Computed values

Task: estimate the rev-vdW-DF2//r2SCAN+rVV10 result for tetrakis(dimethylamido)hafnium adsorbed on a full inhibitor layer of p-toluidine (bound by toluidine → C7H8N* + ½ H2; 2.0 per nm²) on bare W(110) (1.48 nm² cell) (remark: not checked against measurements).
Answer: molecular E_ads, negative for exothermic adsorption -0.83 eV